DFT results

* V_In with 2 added H near the a-HfO2/a-In2O3 interface, distance from interface 1 into the amorphous In2O3: 3.0 Å: DFT-HSE06 (remark: one site in one model; one charge is only metastable; the glass itself may hold the carrier; includes a wider rearrangement of the stack; this method missed its lab check) transition level above valence band of amorphous In2O3 (+1/0) 2.80 eV